Simulation summary

| crystal | symmetry | case | functional | remark | result |
|---|---|---|---|---|---|
| Ti3Mo3Al2C4 | No. 156 | - | RPBE | - | density of states within about 0.4 eV of the Fermi energy 0.441 states/eV per atom |
| lanthanum hexaboride | No. 221 | - | PBE+D4 | - | density of states within about 0.4 eV of the Fermi energy 0.130 states/eV per atom |
| Ba2SrSi6 | No. 2 | point defect Rb_Ba, 1 in 8 | DFT (PBE) | - | density of states within about 0.4 eV of the Fermi energy 0.316 states/eV per atom |
| ordered Si2.5Ge0.5C2 | No. 8 | point defect V_Si (q = 0) (next to 2 C), 30-atom cell | DFT (PBE) | - | density of states within about 0.4 eV of the Fermi energy 0.146 states/eV per atom |
| NaCl-type indium monotelluride | - | point defect O_i (q = 0), 32-atom cell | DFT (PBEsol) | - | density of states within about 0.4 eV of the Fermi energy 0.411 states/eV per atom |
| SnSi5 | No. 164 | - | DFT (PBEsol) | - | density of states within about 0.4 eV of the Fermi energy 0.106 states/eV per atom |
| 211 MAX phase Zr2AlC | - | point defect B_C, 1 in 8 | DFT (PBEsol) | - | density of states within about 0.4 eV of the Fermi energy 0.451 states/eV per atom |
| CoIrNi6Ge4Si4 | No. 6 | - | DFT (PBE) | - | density of states within about 0.4 eV of the Fermi energy 0.332 states/eV per atom; formation energy referenced to the Pm phases of CoNi3Ge2Si2 and IrNi3Ge2Si2 0.322 meV per atom |
| Pt3Zn3Ge2 | No. 6 | point defect Al_Zn (next to 5 Pt and 1 Zn), 1 in 12 | r2SCAN meta-GGA | - | density of states within about 0.4 eV of the Fermi energy 0.308 states/eV per atom |
| nickel trialuminide | No. 65 | point defect Pd_Ni, 25% Pd | DFT (PBEsol) | - | density of states within about 0.4 eV of the Fermi energy 0.394 states/eV per atom |
| HfZrTi2N4 | I-4m2 | - | WC | - | density of states within about 0.4 eV of the Fermi energy 0.390 states/eV per atom |
| Co2NiSi6 | No. 164 | point defect Ge_Si (next to 3 Co, 1 Ni and 6 Si), 16.7% Ge | DFT (PBE) | - | density of states within about 0.4 eV of the Fermi energy 0.265 states/eV per atom |
| ordered Hf0.5Zr0.5W2 | No. 216 | point defect W_Zr (q = 0), 24-atom cell | revPBE | - | density of states within about 0.4 eV of the Fermi energy 0.473 states/eV per atom |
| TaWMo2S8 | Pmm2 | I substituting for S (next to 1 Mo and 2 W), 1 in 16 | r2SCAN+SOC | - | density of states within about 0.4 eV of the Fermi energy 0.247 states/eV per atom |
| SrAlSi | No. 187 | point defect Bi_Si, 1 in 8 | DFT (PBEsol) | - | density of states within about 0.4 eV of the Fermi energy 0.423 states/eV per atom |
| Zr2TiN3 | Immm | - | DFT-LDA | - | density of states within about 0.4 eV of the Fermi energy 0.389 states/eV per atom |
| CoNi2S4 | No. 141 | point defect Ag_Co, 1 in 4 | LAK | - | density of states within about 0.4 eV of the Fermi energy 0.510 states/eV per atom |
| CrTaSe4 | No. 187 | point defect Zr_Ta, 1 in 4 | rev-vdW-DF2 | doubtful | density of states within about 0.4 eV of the Fermi energy 0.474 states/eV per atom |
| Si4C3Ge | No. 38 | point defect P_Ge, 1 in 4 | DFT-LDA | - | density of states within about 0.4 eV of the Fermi energy 0.094 states/eV per atom |
| Hf3TaNb2N6 | No. 156 | vanadium on the Hf site (site 1 of 3), 1 in 12 | DFT-LDA | - | density of states within about 0.4 eV of the Fermi energy 0.307 states/eV per atom |
| rock salt titanium nitride | - | point defect C_N, 1 in 16 | DFT-LDA | - | density of states within about 0.4 eV of the Fermi energy 0.388 states/eV per atom |
| Hf2IrPtSi2 | No. 26 | - | revTPSS | - | density of states within about 0.4 eV of the Fermi energy 0.465 states/eV per atom |
| In2GaAsP2 | No. 99 | - | DFT (PBEsol) | - | density of states within about 0.4 eV of the Fermi energy 0.380 states/eV per atom |
| TaNb2VC3 | No. 160 | point defect Va_Ta (q = 0), 28-atom cell | r2SCAN meta-GGA | - | density of states within about 0.4 eV of the Fermi energy 0.461 states/eV per atom |
| Lu2FeAl3 | No. 166 | point defect V_Fe (q = 0), 24-atom cell | DFT (PBE) | - | density of states within about 0.4 eV of the Fermi energy 0.750 states/eV per atom; spin polarization near EF -16.22 %; total spin magnetic moment of the cell 4.56 Bohr magnetons; maximum spin magnetic moment on a single atom 1.821 Bohr magnetons |
| C49 TiSi2 | Cmcm | neutral Ti vacancy, 30-atom cell | DFT (PBE) | - | density of states within about 0.4 eV of the Fermi energy 0.281 states/eV per atom |
| PdCuP | No. 189 | - | DFT (PBE) | - | density of states within about 0.4 eV of the Fermi energy 0.406 states/eV per atom |
| TaNbMo2Se8 | No. 25 | - | GFN1-xTB (tight binding) | doubtful: it relaxed to a cell whose proportions differ from the given one's by over 8% | density of states within about 0.4 eV of the Fermi energy 0.481 states/eV per atom; maximum phonon frequency at Γ (simulation cell) 284.2 cm^-1 |
| TiGaAl | No. 119 | point defect Ni_Al (next to 8 Al and 4 Ti), 1 in 8 | DFT (PBE) | - | density of states within about 0.4 eV of the Fermi energy 0.464 states/eV per atom |
| Mo3CrCN3 | No. 156 | point defect O_C, 1 in 4 | DFT (PBEsol) | - | density of states within about 0.4 eV of the Fermi energy 0.483 states/eV per atom |
| ZrWAl6 | No. 12 | under +1% of biaxial strain in the (001) plane ({101} on the underlying tetragonal axes) | r2SCAN meta-GGA | - | density of states within about 0.4 eV of the Fermi energy 0.275 states/eV per atom |
| PtTe | R-3m | neutral Pt-on-Te antisite, 28-atom cell | DFT (PBE) | - | density of states within about 0.4 eV of the Fermi energy 0.483 states/eV per atom |